DFT results

| Crystal | Symmetry | System | Method | Remark | Result |
|---|---|---|---|---|---|
| hexagonal MoHfN2 | #187 | uniaxial strain ∥ [1-100]: +1.6% | r2SCAN | - | density of states within about 0.2 eV of the Fermi energy 0.412 states/eV per atom |
| ThAu2 | P6/mmm | at 4.5 GPa | r²SCAN+SOC | - | density of states within about 0.2 eV of the Fermi energy 0.524 states/eV per atom; average electron speed at the Fermi level 5.136 10⁵ m/s |
| orthorhombic Mo2TaTi | #47 | - | LDA | - | density of states within about 0.2 eV of the Fermi energy 1.098 states/eV per atom; average electron speed at the Fermi level 4.887 10⁵ m/s |
| monoclinic SnVS4 | #10 | uniaxial strain ∥ [001]: +1.6%, transverse dimensions constant | LDA | - | density of states within about 0.2 eV of the Fermi energy 0.468 states/eV per atom; spin polarisation near the Fermi level 32.74 %; largest local spin magnetic moment μ_spin 0.714 μB; strain energy per atom 2.378 meV atom⁻¹; uniaxial tensile stress (negative in compression) 2.441 GPa |
| trigonal TaSbBr | #156 | - | optB88-vdW | doubtful | density of states within about 0.2 eV of the Fermi energy 0.487 states/eV per atom |
| cubic SnCdRh2 | #225 | at p = 2.5 GPa | vdW-DF2 | - | density of states within about 0.2 eV of the Fermi energy 0.697 states/eV per atom; average electron speed at the Fermi level 3.602 10⁵ m/s |
| cubic platinum monogermanide | #198 | - | PBE | - | density of states within about 0.2 eV of the Fermi energy 0.305 states/eV per atom |
| Fe3Ni3AlSb | Amm2 | - | PBEsol | - | density of states within about 0.2 eV of the Fermi energy 0.794 states/eV per atom; spin polarisation near the Fermi level -30.82 %; largest local spin magnetic moment μ_spin 1.998 μB |
| L12 MgAg3 | Pm-3m | - | TPSS | - | density of states within about 0.2 eV of the Fermi energy 0.285 states/eV per atom; average electron speed at the Fermi level 12.77 10⁵ m/s |
| orthorhombic VTiSi4 | #38 | at the lattice parameters of TiNbSi4 | PBEsol | - | density of states within about 0.2 eV of the Fermi energy 0.589 states/eV per atom |
| ThAl2 | P6/mmm | +1.2% uniaxial strain along [0001] | LDA+SOC | - | density of states within about 0.2 eV of the Fermi energy 0.203 states/eV per atom; average electron speed at the Fermi level 3.909 10⁵ m/s |
| hexagonal NiRu2 | #194 | - | PBE | - | density of states within about 0.2 eV of the Fermi energy 1.129 states/eV per atom |
| tetragonal TaNbC2 | #123 | at the lattice parameters of VTaC2 | optB86b-vdW | - | density of states within about 0.2 eV of the Fermi energy 0.308 states/eV per atom; average electron speed at the Fermi level 9.110 10⁵ m/s |
| Ta2WCN2 | Pm | - | LDA | - | density of states within about 0.2 eV of the Fermi energy 0.146 states/eV per atom |
| trigonal GaInPSb | #156 | ε_biax = -0.8% in the (0001) plane | WC | - | density of states within about 0.2 eV of the Fermi energy 0.186 states/eV per atom; average electron speed at the Fermi level 3.508 10⁵ m/s |
| tetragonal Ta2EuO6 | #123 | ε_biax = -0.8% in the (001) plane | PBE | - | density of states within about 0.2 eV of the Fermi energy 0.453 states/eV per atom; spin polarisation near the Fermi level 78.89 %; largest local spin magnetic moment μ_spin 6.486 μB; strain energy per atom 2.539 meV atom⁻¹; average of the two in-plane principal stresses (tension taken as positive) -3.362 GPa |